Computed values

The (110) surface of Pt4AuCu [P4/mmm] (3.9 Å film) was studied in AM05, where its work function equals 5.50 eV.